AlIn in P4/mmm, no. 123; PBE; density 5.308 g/cm³; mean distance to the nearest neighbour 3.076 Å; mean distance from Al to its 12 nearest neighbours 3.157 Å; mean distance from In to its 12 nearest neighbours 3.157 Å
Au2Hg6S3O in Pmm2, no. 25; PBE+D3(BJ); density 10.43 g/cm³; mean distance to the nearest neighbour 2.398 Å; lattice constant a 6.732 Å; lattice constant b 7.844 Å; lattice constant c 5.153 Å; mean distance from O to its 2 nearest neighbours 2.133 Å
In4Sb3As in P-43m, no. 215; PBEsol; density 5.713 g/cm³; mean distance to the nearest neighbour 2.722 Å; lattice constant a 6.394 Å; mean distance from As to its 4 nearest neighbours 2.675 Å; mean distance from Sb to its 4 nearest neighbours 2.801 Å
KMg2Zn2AsO3 in Amm2, no. 38; PBE; density 3.609 g/cm³; mean distance to the nearest neighbour 2.115 Å; lattice constant a 4.257 Å; lattice constant b 6.475 Å; lattice constant c 11.40 Å; mean distance from Zn to its 2 nearest neighbours 1.992 Å
Rb3Ge3Br2ClI6 in Cm, no. 8; PBEsol; density 4.302 g/cm³; mean distance to the nearest neighbour 2.873 Å; lattice constant a 13.45 Å; lattice constant b 8.257 Å; lattice constant c 9.968 Å; β of the conventional cell 93.46 °
TiAlO3 in R3c, no. 161; PBEsol; density 4.299 g/cm³; mean distance to the nearest neighbour 1.900 Å; lattice constant a 4.963 Å; lattice constant c 13.34 Å; mean distance from Ti to its 6 nearest neighbours 2.041 Å
H2YGaO4 in Pm; PBE; density 4.675 g/cm³; mean distance to the nearest neighbour 1.438 Å; lattice constant a 4.683 Å; lattice constant b 3.285 Å; lattice constant c 5.189 Å; β of the conventional cell 91.60 °
ScMgAlO4 in Imma, no. 74; LDA; density 3.648 g/cm³; mean distance to the nearest neighbour 1.946 Å; lattice constant a 5.809 Å; lattice constant b 6.004 Å; lattice constant c 8.364 Å; mean distance from Mg to its 4 nearest neighbours 1.976 Å
HfSnSi2O8 in P1; PBE; density 3.333 g/cm³; mean distance to the nearest neighbour 1.734 Å; lattice constant a 5.322 Å; lattice constant b 5.710 Å; lattice constant c 7.893 Å; mean distance from Si to its 4 nearest neighbours 1.631 Å
InGaScAlO6 in Cm, no. 8; PBEsol; density 5.160 g/cm³; mean distance to the nearest neighbour 1.919 Å; lattice constant a 11.80 Å; lattice constant b 3.105 Å; lattice constant c 6.467 Å; β of the conventional cell 106.8 °
Pt2Co2Cu11Ni in I4/mmm, no. 139; PBE; density 10.67 g/cm³; mean distance to the nearest neighbour 2.550 Å; lattice constant a 5.194 Å; lattice constant c 14.61 Å; mean distance from Ni to its 12 nearest neighbours 2.554 Å; mean distance from Cu to its 12 nearest neighbours 2.596 Å
Ge3Sn5 in Cm, no. 8; PBE; density 5.023 g/cm³; mean distance to the nearest neighbour 2.672 Å; lattice constant a 11.05 Å; lattice constant b 4.480 Å; lattice constant c 10.83 Å; β of the conventional cell 90.10 °
Ti3Co3SiGe2 in P-6; PBE; density 6.737 g/cm³; mean distance to the nearest neighbour 2.422 Å; lattice constant a 6.112 Å; lattice constant c 3.762 Å; mean distance from Ge to its 9 nearest neighbours 2.523 Å; mean distance from Si to its 9 nearest neighbours 2.493 Å
MgZn2HgSe4 in Pmm2, no. 25; PBE; density 5.346 g/cm³; mean distance to the nearest neighbour 2.534 Å; lattice constant a 4.181 Å; lattice constant b 8.331 Å; lattice constant c 5.988 Å; mean distance from Zn to its 4 nearest neighbours 2.503 Å
Ba3SrS4 in Pm-3m, no. 221; PBE; density 4.048 g/cm³; mean distance to the nearest neighbour 3.181 Å; lattice constant a 6.362 Å; mean distance from Sr to its 6 nearest neighbours 3.181 Å; mean distance from Ba to its 6 nearest neighbours 3.181 Å
Al3GaPSb3 in Amm2, no. 38; PBEsol; density 4.227 g/cm³; mean distance to the nearest neighbour 2.526 Å; lattice constant a 4.237 Å; lattice constant b 8.476 Å; lattice constant c 11.97 Å; mean distance from Ga to its 4 nearest neighbours 2.590 Å
MgZnSnGeO6 in R3, no. 146; PBEsol; density 5.884 g/cm³; mean distance to the nearest neighbour 1.951 Å; lattice constant a 5.150 Å; lattice constant c 13.90 Å; mean distance from Sn to its 6 nearest neighbours 2.070 Å; mean distance from Ge to its 6 nearest neighbours 1.931 Å
In2TeSe in Pmn21, no. 31; PBE; density 5.722 g/cm³; mean distance to the nearest neighbour 2.749 Å; lattice constant a 4.346 Å; lattice constant b 5.098 Å; lattice constant c 11.43 Å; mean distance from Se to its 3 nearest neighbours 2.731 Å
Al5Ga3B2As10 in R3m, no. 160; PBE; density 4.209 g/cm³; mean distance to the nearest neighbour 2.371 Å; mean distance from Ga to its 4 nearest neighbours 2.464 Å; mean distance from Al to its 4 nearest neighbours 2.456 Å
L12-ordered AgAu3; PBE; density 16.09 g/cm³; mean distance to the nearest neighbour 2.943 Å; lattice constant a 4.163 Å; mean distance from Au to its 12 nearest neighbours 2.943 Å; mean distance from Ag to its 12 nearest neighbours 2.943 Å
Y2Sc2In2GaN7 in Imm2, no. 44; PBEsol; density 6.411 g/cm³; mean distance to the nearest neighbour 2.252 Å; lattice constant a 3.264 Å; lattice constant b 4.683 Å; lattice constant c 22.54 Å; mean distance from In to its 6 nearest neighbours 2.318 Å
Be2SiGeAs4 in I-4, no. 82; PBE; density 4.379 g/cm³; mean distance to the nearest neighbour 2.305 Å; lattice constant a 5.409 Å; lattice constant c 10.85 Å; mean distance from Ge to its 4 nearest neighbours 2.463 Å; mean distance from Si to its 4 nearest neighbours 2.393 Å
Be6Te5S in Cm, no. 8; PBEsol; density 4.860 g/cm³; mean distance to the nearest neighbour 2.287 Å; lattice constant a 6.715 Å; lattice constant b 11.64 Å; lattice constant c 6.710 Å; β of the conventional cell 109.3 °
K4ZnAsP in R3m, no. 160; PBE; density 2.147 g/cm³; mean distance to the nearest neighbour 2.888 Å; lattice constant a 5.732 Å; lattice constant c 26.72 Å; mean distance from P to its nearest neighbour 2.220 Å; mean distance from As to its nearest neighbour 2.321 Å